First-principles data

Formula	Symmetry	System	Method	Remark	Result
the reaction CH3CH(CH3)OH* → CH3CH(CH2)OH* + H* on W(110)	-	-	harmonic transition-state theory on RPBE//rev-vdW-DF2	-	log10 of the forward rate constant in s⁻¹ (200 °C) 3.8; log10 of the forward rate constant in s⁻¹ (300 °C) 5.2; log10 of the forward rate constant in s⁻¹ (400 °C) 6.2; log10 of the backward rate constant in s⁻¹ (300 °C, per site at unit coverages) 2.9; log10 of the reaction probability per collision from the gas (300 °C) -9.5
a Si dangling bond (backed by one Ge, one O and one Si) near the interface of SiO2 on Si0.5Ge0.5(001) strained to Si	-	0.7 Å into the Si0.5Ge0.5 from interface 2, total charge 0, reaction: Si• + H2 → Si-H + H	r²SCAN	one path at one site in one model; the released atom ends up bonded, not free; the same calculation in HSE06 missed its lab check	forward barrier 0.40 eV
the gas-phase reaction Rh(MeCp)(chd) → Rh(cyclo[CH2CHCHCHCHCH]) + cyclo[C(CH3)CHCH2CHCH]	-	chd: 1,3-cyclohexadiene	PBE0-D3(BJ)	the same calculation in ωB97M-V missed its lab check on main-group barriers; the saddle lies below the separated products	activation enthalpy at 298 K (one step) 288.5 kJ/mol; activation entropy at 298 K and 1 bar (one step) 2 J/(mol K)
amorphous GaZnO_x (Ga/Zn = 2/1)	-	O atom (neighbours Ga at 1.80 Å (which has 4 O), Zn at 1.89 Å (4 O), Zn at 1.93 Å (4 O); 3.23 Å from the defect) at interstitial H (charge -1; as H on metal; nearest metals Ga at 1.6 Å, Ga at 2.1 Å, Ga at 2.9 Å, Zn at 3.1 Å and Zn at 3.2 Å)	r²SCAN	not checked against measurements; a learned potential made the glass; usually not the lowest form at this charge; includes a lasting rearrangement of the glass; without the cell's charged background, about 0.2 eV higher per unit of positive charge; with the core hole its sign may differ	initial-state O 1s binding-energy shift (relative to its element's mean in the defect-free film) -0.83 eV; initial-state O 1s binding-energy shift (relative to the same atom without the defect) -0.32 eV
4H-SiC	P63mc, hexagonal	interstitial titanium, spin magnetic moments of 0 and 1 μB in charge states +4 and +3, respectively	DD-r2SCAN	an unsure charge correction; such barriers missed their lab check, and real ones can be far lower	classical capture barrier from the configuration-coordinate curves (hole capture at charge +3) 0.02 eV; Marcus capture barrier (hole capture at charge +3) 0.02 eV
bare (110) face of molybdenum	-	MoO2Cl2 adsorbed, in-plane cell area 1.12 nm², pressure of the gas 10 Pa	transition-state theory on optB88-vdW//r2SCAN+rVV10	not checked against measurements; a structure isn't fully relaxed; the adsorbed molecule has a nearly broken bond	log10 of the equilibrium fractional coverage by the intact molecule, ignoring reactions (250 °C) 0.0
low-density non-crystalline InGaZnO4 (mass density 5.24 g/cm³)	-	In atom (bonded to 6 O; 3.83 Å from the defect) (the higher in coupling of 2 such) at an O vacancy holding one H (charge +1; as H on metal; the missing O was bonded to 2 In and 1 Zn; nearest metals In at 2.0 Å, In at 2.1 Å, Zn at 2.2 Å, Zn at 3.1 Å and Ga at 3.2 Å)	r²SCAN	such values missed their lab check, which had only other elements; a learned potential made the glass	quadrupole coupling C_Q of ¹¹⁵In 67 MHz; field-gradient asymmetry η 0.81
Al(CH3CH(CH2)CH3)3 adsorbed on Al/Ni-terminated NiAl(110) precovered with 1.8 (Cp) per nm²	-	in-plane cell area 1.64 nm²	optB88-vdW//rev-vdW-DF2	the same calculation in rev-vdW-DF2 missed its lab check on clean surfaces; an adsorbed state may be short-lived	adsorption energy (negative if bound) -1.37 eV
the gas-phase reaction Hf(NMe2)3(NEt2) → Hf(NMe2)2(NEt2) + NMe2	-	-	a collision-limit estimate on ωB97M-V//PBE0-D3(BJ)	not checked against measurements	log10 of an upper bound on the high-pressure rate constant in s⁻¹ (200 °C) -23.8; log10 of an upper bound on the high-pressure rate constant in s⁻¹ (300 °C) -16.1; log10 of an upper bound on the high-pressure rate constant in s⁻¹ (400 °C) -10.8
the aqueous conversion of [Cu(C2O4)2(H2O)]²⁻ (square pyramidal, doublet, ligand bound by 4 carboxyl O) to [Cu(C2O4)2]²⁻ (square planar, doublet, ligand bound by 4 carboxyl O)	-	balanced by liquid water; ligand, in any protonation state: oxalate	LC-ωPBE-D3(BJ)/SMD//B3LYP-D4 with no outer waters	not checked against measurements	standard Gibbs energy change at 25 °C -4.1 kJ/mol
Hf0.5Zr0.5O2 in the tetragonal P42/nmc structure with Sr replacing 3.12% of the cations, charge-balanced by vacancies on 1.56% of the O sites	-	epitaxially strained to the (111) plane of the polar phase at +1% biaxial strain, in its own lowest-energy orientation, single Zr16Hf15SrO63 SQS	r²SCAN	the same calculation in r2SCAN+rVV10 missed its lab check; the tetragonal cell is distorted, and is tetragonal only on average	mean static permittivity (at fixed strain) 42.9; static permittivity normal to the film (at fixed strain, with its fourfold axis at about 55° to the film's normal) 41.6; lowest principal static permittivity (at fixed strain) 20.9; middle principal static permittivity (at fixed strain) 52.8; highest principal static permittivity (at fixed strain) 55.2
a-SiOCN (11 at.% H, Si40O40N18C10H14 supercell)	-	reaction Si-C + H2O → Si-OH + H-C of one molecule with one Si-C bond, minimum encountered when sampling such bonds	PBE0-D3(BJ) on r2SCAN+rVV10 geometries	barely checked against measurements; the glass is a bond-switching model; probably about 0.2 eV too low, to judge by coupled cluster on molecules	transition-state energy (relative to the free gas and the empty glass) 0.41 eV
water attack on SiH(SiH3)2-H (a cluster analogue of silicon) with Si–H bond rupture in aqueous media	-	4 additional explicit water molecules, pure water, associative mechanism	B3LYP-D4/C-PCM	this method missed its lab check	Gibbs energy rise at 25 °C (between the two points that set ωB97M-V's barrier) 138.5 kJ/mol
CH3CH(CH2)NCHCNC(CH2)CH3 dissociation into CH3C(CH2)NCCHN and CH3CHCH2 on the Ni-terminated (100) surface of δ-Ni2Si (lattice axes b < a < c)	-	-	RPBE//rev-vdW-DF2	-	activation barrier from the adsorbed reactant 1.05 eV
free-standing (001) slab of polar orthorhombic (Pca21) ZrO2 with 6 cation layers	-	polar axis c, with 2 × (O added as a peroxide) on each face per 27 Å² cell, faces named by its polarization as cut	r2SCAN+rVV10	not checked against measurements; the film left that phase as it relaxed, and what it became depends on the search	change from the bulk in the spacing between cation layers 1 and 2 (counted from the polarization's positive face) 4.0 %; change from the bulk in the spacing between cation layers 2 and 3 (counted from the polarization's positive face) 4.4 %; change from the bulk in the spacing between cation layers 3 and 4 (counted from the polarization's positive face) 4.2 %; change from the bulk in the spacing between cation layers 4 and 5 (counted from the polarization's positive face) 4.4 %; change from the bulk in the spacing between cation layers 5 and 6 (counted from the polarization's positive face) 4.0 %
gas-phase dissociative ionization e⁻ + GaMe2(SMe) → GaMe2⁺ + SMe + 2 e⁻	-	-	PBE0-D3(BJ)//ωB97X-D3(BJ)	not checked against measurements	thermochemical threshold energy at 0 K 9.42 eV
free-standing wurtzite (P6_3mc) AlN(10-10) slab with 5 cation layers	-	clean surface	LDA on r2SCAN+rVV10 geometries	not checked against measurements	surface energy (mean of both faces) 2.48 J/m²; energy relative to the bulk wurtzite (P63mc) phase 477.2 meV per cation; magnitude of the difference between its faces' vacuum levels 0.00 eV
gas-phase reaction Ge(tBu)4 → GeH(tBu)3 + Me2C=CH2	-	-	r2SCAN-D4//PBE0-D3(BJ)	not checked against measurements	reaction enthalpy at 298 K 50.6 kJ/mol
monoclinic HfO2	-	osmium replacing hafnium, spin magnetic moments of 2 and 3 μB in charge states +2 and +1, respectively	HISS	this method missed its lab check	transition level above valence band (+2/+1) 1.56 eV; transition level below conduction band (+2/+1) 5.02 eV
glassy In2O3	-	In atom (bonded to 6 O; 3.25 Å from the defect) at interstitial H (charge +1; as a hydroxyl; nearest metals In at 2.6 Å, In at 2.6 Å, In at 2.9 Å, In at 3.0 Å and In at 3.2 Å)	r²SCAN	not checked against measurements; a learned potential made the glass; without the cell's charged background, about 0.2 eV higher per unit of positive charge; with the core hole its sign may differ	initial-state In 1s binding-energy shift (relative to its element's mean in the defect-free film) -0.09 eV; initial-state In 1s binding-energy shift (relative to the same atom without the defect) 0.11 eV
BMe3 adsorbed on TiN(111), with a full layer of NH in the places of the next N	-	molecular adsorbate, areal density 1.08 nm⁻²	vdW-DF2	not checked against measurements; an idealized termination	adsorption energy (negative if bound) -0.40 eV
amorphous In-Ga-Zn-O (In:Ga:Zn = 4:2:3)	-	In atom (bonded to 5 O; to 6 O without the defect; 2.46 Å from the defect) at an O vacancy holding two H (charge +2; as one H on metal and a hydroxyl; the missing O was bonded to 1 In, 1 Ga and 2 Zn; nearest metals Ga at 1.8 Å, Zn at 2.1 Å, In at 2.5 Å, Zn at 2.9 Å and Zn at 3.5 Å)	r²SCAN	not checked against measurements; a learned potential made the glass; without the cell's charged background, about 0.2 eV higher per unit of positive charge; with the core hole its sign may differ	initial-state In 1s binding-energy shift (relative to its element's mean in the defect-free film) 0.09 eV; initial-state In 1s binding-energy shift (relative to the same atom without the defect) 0.16 eV
reaction Co(CO)3(NO)(g) + HCHO(g) → Co(s) + CO2(g) + 3 CO(g) + H2(g) + 1/2 N2(g)	-	-	r2SCAN+rVV10//rev-vdW-DF2	this method missed its lab check, putting depositions too far uphill	electronic reaction energy -0.13 eV; reaction free energy with each gas at 1 bar (200 °C) -2.55 eV; reaction free energy with each gas at 1 bar (300 °C) -2.99 eV; reaction free energy with each gas at 1 bar (400 °C) -3.43 eV
Lu-doped wurtzite AlN with Lu on 33.3% of cation sites	-	(0001) film, ε_xx = ε_yy = +3%, single SQS cell (Al32Lu16N48)	GGA-PBEsol	the same calculation in r2SCAN+rVV10 missed its lab check	electromechanical coupling kt² 30.9 %
TiRu	Pm-3m, cubic	1/2[1-11](110) slip	r²SCAN	not checked against measurements	unstable stacking fault energy (also relaxed sideways) 1713 mJ/m²; fraction of the slip at the energy's maximum (also relaxed sideways) 0.5
1T-HfS2	P-3m1, trigonal	interstitial tantalum	r2SCAN+rVV10 with HSE06 band edges	a lower state may be missing	highest stable charge 5 e; lowest stable charge 0.00 e
Zn-Si co-doped wurtzite AlN with 16.7% Zn and 16.7% Si on the cation sites	-	(0001) film, ε_xx = ε_yy = -3%, single SQS cell (Al32Zn8Si8N48)	r2SCAN+rVV10	this method missed its lab check	electromechanical coupling kt² 1.4 %
gaseous InMeF⁻	-	singlet, anion of: fluoro(methyl)indium	ωB97X-D3(BJ)	-	zero-point energy 0.939 eV; lowest harmonic wavenumber 47 cm-1; highest harmonic wavenumber 3080 cm-1
densified amorphous SiO2	-	one triplet O2 molecule, at one cell's bottleneck, in a ring of 8 Si and 8 O atoms, centred 1.65 Å from the nearest atom of the undisturbed glass, closest contact O to O 2.43 Å	rev-vdW-DF2 on r2SCAN+rVV10 geometries	not checked against measurements; the glass is a bond-switching model; the search can miss sites where the gas takes an electron or reacts	barrier to permeation (highest point of the easiest path through the glass, relative to the free gas) 1.61 eV; barrier to diffusion (highest point of the easiest path through the glass, relative to the lowest site) 1.74 eV
Si at the Σ5 (310)[001] symmetric tilt grain boundary in fcc Rh	-	substituting for Rh, 4.38 solute atoms per nm²	r2SCAN + Landauer transport	this method missed its lab check on pure metals' clean boundaries; may not be converged	specific resistance added to the clean boundary's 0.101 fΩ m²; specific resistance 0.626 fΩ m²; mean electron reflection probability 59.7 %; Landauer conductance per area 0.9534 ×10¹⁵ S/m²
MoH2Cp adsorbed on Si-terminated tetragonal MoSi2(112)	-	-	optB88-vdW//rev-vdW-DF2	the same calculation in rev-vdW-DF2 missed its lab check; some starts fell apart, so it may be short-lived	formation energy (against Mo(s), CH4(g) and H2(g)) 4.23 eV
OH-terminated amorphous TiO2 (4.1 OH nm⁻²)	-	reaction [C2H5O]* + Ru(tmm)(CO)3 → [C2H5O]Ru(tmm)(CO)2* + CO (Ru(tmm)(CO)3 = tricarbonyl(trimethylenemethane)ruthenium) at a full inhibitor layer of ethanol (bound by EtOH + OH* → C2H5O* + H2O; 4.1 per nm²), A = 1.46 nm² per cell	r2SCAN+rVV10	an unconfirmed saddle; one patch of a glass that a learned potential made	reacting Ru-O distance at the transition state 2.60 Å; reacting Ru-C distance at the transition state 2.69 Å